Calculated properties

| crystal | space group | case | method | result |
|---|---|---|---|---|
| (01-12) rhombohedral NaN3 surface | R-3m | top layer N, then NaN | r2SCAN | tensile surface stress τ averaged over in-plane directions -0.4 N/m |
| (100) monoclinic IrSbP surface | P21/c | top layer Sb, then Ir | r2SCAN | tensile surface stress τ averaged over in-plane directions 1.6 N/m |
| (11-1) monoclinic Cs3NpO4(OH)2·3H2O surface | C2/c | top layer 2 H, then O (out of CsO2), H, 2 Cs, CsO (out of CsO2), O, OH, O3H, H, H and H, from the bulk band edges | r2SCAN | conduction band minimum below the vacuum level 2.67 eV |
| RbAu5 | P6/mmm | (10-10) surface, ending in RbAu over Au and, on the other side, ending in Au over 2 Au | r2SCAN | mean E_surf 0.69 J m⁻²; average of the principal surface stresses (mean of both faces, tension positive) 1.0 N/m |